First-principles data

Se (No. 20); r²SCAN+rVV10; electron DOS mass mde 2.3 m₀; effective DOS Nc (T = 300 K) 8.5e+19 per cm³; energy separation to the next conduction band 0.04 eV; effective mass (holes) 0.92 m₀; mh* (DOS) 2.2 m₀; valence band effective density of states Nv at 300 K 8.1e+19 per cm³; vs experiment: Se (trigonal, P3121): hole mass 1.4 m_e (density-of-states)